## CaRuB in P4/nmm, neutral Ru interstitial, 24-atom cell
MVS results
density of states within about 0.4 eV of the Fermi level: 0.535 states/eV per atom

## NbRh in P4/mmm, No. 123, Na-on-Nb substitution (NaNb), 1 in 16
hybrid DFT (HSE06) results
density of states within about 0.4 eV of the Fermi level: 0.708 states/eV per atom

## Mn$_3$Si in Fm$\bar{3}$m, No. 225, Li-on-Si substitution (LiSi), 1 in 8
mBEEF results
remark: doubtful: it includes the strain energy of another functional's geometry
substitution energy: 3.4 eV

## Ti$_8$NiIrCo$_2$ in I4/mmm, No. 139
DFT (PBEsol) results
density of states within about 0.4 eV of the Fermi level: 0.881 states/eV per atom
spin polarisation near the Fermi level: -0.04 %
energy of mixing from Ti4IrCo and Ti4NiCo in the P4/mmm structure: -7.051 meV/atom

## Y3Cu2 in Cmmm, (100) surface, 4.4 Å film
DFT (PBEsol) results
surface energy: 1.2 J/m²

## Li$_5$PbNb$_2$O$_8$ in P2, No. 3, far pair
rVV10 results
computed widest gap near the Fermi level: 1.521 eV
computed gap between filled and empty levels: 0.105 eV

## corundum-type V2O3 in R-3c
TASK results
density of states within about 0.4 eV of the Fermi level: 0.605 states/eV per atom
spin polarisation near the Fermi level: 100 %
largest spin moment on one atom: 2.047 μB
experiment: ordered moment = 1.2 μB (for V)

## Ag$_3$Pd$_2$Sn in C2, No. 5
rev-vdW-DF2 results
density of states within about 0.4 eV of the Fermi level: 0.380 states/eV per atom
energy of mixing from Pd5Sn and Ag5Sn in the R32 structure: -6.715 meV/atom

## Mg3ZnO4 in C2/m, neutral Mg vacancy (site 3 of 3), 32-atom cell, from the pure elements
SevenNet-0 (machine-learned potential) results
formation energy: 7.3 eV

## Li$_5$CrCl$_8$ in Cmmm, No. 65, neutral Cl-site vacancy (VCl) (next to 5 Li), 28-atom cell
SOGGA11-X results
computed widest gap near the Fermi level: 3.312 eV
computed gap between filled and empty levels: 0.000 eV
net spin moment of the cell: 7 μB
largest spin moment on one atom: 3.399 μB

## Sc4AgIn2Ga in R-3m
PET-OMAD-S (machine-learned potential) results
formation energy: -0.5 eV per atom

## NpRh$_3$ in R$\bar{3}$m, No. 166
HISS results
density of states within about 0.4 eV of the Fermi level: 0.552 states/eV per atom
spin polarisation near the Fermi level: 2.43 %
largest spin moment on one atom: 2.903 μB

## Ge$_3$SiC$_4$ in P$\bar{6}$m2, No. 187
r2SCAN+D3(BJ) results
lattice constant a: 3.179 Å
lattice constant c: 13.82 Å

## Fe$_4$Pd$_5$ (100) in I4/mmm, No. 139, 8.0 Å film
HSE12 results
computed band gap: 0.0 eV

## In$_4$Al$_3$As$_2$Sb$_5$ in Cm, No. 8, Sn-on-Al substitution (SnAl) (next to 4 Sb), 1 in 9
DFT (PBEsol) results
substitution energy: 0.7 eV

## Fe$_{12}$Al$_3$Ga in Imm2, No. 44
DFT (PBEsol) results
mean distance from Al to its 12 nearest neighbours: 2.561 Å